First-principles data

At the MACE-MPA-0 (machine-learned potential) level, tetragonal Ge3Sn in P-4m2, #115 shows an elastic constant C44 of 33.54 GPa, a Poisson's ratio νH in the Hill approximation of 0.306, a Vickers hardness (empirical model) of 3.838 GPa, an aggregate compressional wave velocity VP of 4.117 km/s, a transverse wave speed cT in a polycrystalline solid of 2.177 km/s and an elastic-constant Debye temperature TD of 244.4 K.